| Compound | Theory | Remark | Segregation energy relative to the most stable site in bulk Au (negative = favourable) [eV] |
|---|---|---|---|
| boundary diffusion of O in fcc Au along the Σ11 (113)[1-10] symmetric tilt boundary | r2SCAN meta-GGA | this method missed its lab check | -0.32 |